Computed values

| Formula | Space group | Case | Functional | Result |
|---|---|---|---|---|
| Al4CO4 | Cmc21, No. 36 | O-site N (N_O), Wyckoff position 4a (0, 0.2, 0.84) | r2SCAN with HSE06 band edges | trap level Et − Ev (1+/0) 0.53 eV; trap depth Ec − Et (1+/0) 4.65 eV; trap level Et − Ev (0/1-) 2.30 eV; trap depth Ec − Et (0/1-) 2.88 eV |
| Ru7Co(0001) | P-6m2, No. 187 | terminated by CoRu3 over 4 Ru | r2SCAN | workfunction 4.9 eV |